{"formula": "(110) LaY₄Au₅ surface", "sg": "P4/mmm", "case": "10.0 Å film", "xc": "DFT-r2SCAN", "E_surf [J m-2]": 1.00}
{"formula": "silicon diselenide (SiSe₂)", "sg": "P2₁/c", "case": "Ru-on-Si substitution (site 2 of 2), 1 in 8", "xc": "DFT-HSE06", "remark": "doubtful", "computed maximum gap around the Fermi energy [eV]": 0.923, "expt.": "undoped SiSe2 (phase not stated): band gap = 2.4 eV"}
{"formula": "(100) Ta₄Nb₅ surface", "sg": "I4/mmm", "case": "9.8 Å film", "xc": "DFT-r2SCAN", "computed energy gap [eV]": 0.00}
{"formula": "Fr₃Y₂LuS₆", "sg": "C2/m", "xc": "DFT-PBEsol", "ΔH_f [eV atom⁻¹]": -1.84}